Calculations on the recoil ejection of F from the surface of germanium (100) (clean p(2×2) asymmetric-dimer starting surface, HF uptake 0.8 nm⁻²) (outermost F coordinated to 1 Ge of the surface, kicked straight out along the normal, lateral cell area 1.28 nm², 0 K) with DFT (r2SCAN) yield a pre-recoil F–Ge bond distance between the kicked species and the surface of 1.78 Å and a net Bader charge of the kicked fluorine atom prior to recoil of -0.69 e.